Computed values

Compound, Symmetry, System, Method, Result
ordered Ta0.5Nb0.5W3, No. 65, "neutral Nb_{Ta}, 32-atom cell", hybrid DFT (HSE06), DOS near EF (about ±0.4 eV) 0.336 states/eV per atom
Au5AgSb, P4/mmm, "As substituting for Sb, 1 in 4", HSE12, DOS near EF (about ±0.4 eV) 0.297 states/eV per atom
HfTi6SiC4, No. 187, "neutral V_{Ti} (site 3 of 3), 48-atom cell", DFT (r2SCAN), DOS near EF (about ±0.4 eV) 0.434 states/eV per atom
NbW3Rh4Ni8, No. 139, -, DFT (PBEsol), DOS near EF (about ±0.4 eV) 0.989 states/eV per atom; GH 98.26 GPa; polycrystalline Young's modulus (Hill) 263.1 GPa; max. Γ phonon freq. (computed cell) 263.9 cm-1; energy relative to the composition-weighted average of WRhNi2 and NbRhNi2 in their P4/mmm forms 2.657 meV per atom; ν (Hill average) 0.339
Ti3TaCoAl5, No. 99, "neutral V_{Ta}, 40-atom cell", AM05, DOS near EF (about ±0.4 eV) 0.742 states/eV per atom; largest atomic spin magnetic moment 0.004 μB
Nb2CP, No. 194, "neutral V_{P}, 32-atom cell", DFT (PBEsol), DOS near EF (about ±0.4 eV) 0.369 states/eV per atom
Y3AsSb2, Fmmm, -, DFT-LDA, DOS near EF (about ±0.4 eV) 0.134 states/eV per atom
Rh5Pt7, C2/m, "Pd substituting for Pt (next to 6 Pt and 6 Rh), 1 in 21", DFT (PBEsol), DOS near EF (about ±0.4 eV) 1.567 states/eV per atom
Y2Rh3Si, No. 194, "neutral V_{Rh}, 36-atom cell", hybrid DFT (HSE06), DOS near EF (about ±0.4 eV) 0.417 states/eV per atom
ZrTi2N3, P-3m1, "P substituting for N (site 4 of 4), 1 in 24", DFT (r2SCAN), DOS near EF (about ±0.4 eV) 0.386 states/eV per atom
MgPt5P, No. 123, "Sb_{P}, 1 in 4", DFT-LDA, DOS near EF (about ±0.4 eV) 0.437 states/eV per atom
Nb5Ga4, P63/mcm, "Si substituting for Ga (9-fold site), 1 in 16", DFT (PBEsol), DOS near EF (about ±0.4 eV) 0.484 states/eV per atom
Y2MnFe3Ge4, C222, -, DFT (r2SCAN), DOS near EF (about ±0.4 eV) 0.557 states/eV per atom; spin polarization near the Fermi level -5.24 %; largest atomic spin magnetic moment 3.144 μB
ScPdIn2, No. 12, -, DFT (PBEsol), DOS near EF (about ±0.4 eV) 0.581 states/eV per atom
GeSi7, R-3m, "As substituting for Si (next to 6 Si), 1 in 28", MS2, DOS near EF (about ±0.4 eV) 0.435 states/eV per atom
ordered Sn0.3Ge0.7, No. 119, "neutral V_{Ge} (site 4 of 4), 30-atom cell", DFT (PBEsol), DOS near EF (about ±0.4 eV) 0.226 states/eV per atom